| compound | symmetry | functional | remark | highest optical phonon frequency at Γ [cm^-1] |
|---|---|---|---|---|
| ZrTiWSi6 | P2 | PET-OMAD-S (machine-learned potential) | without LO-TO splitting | 391 |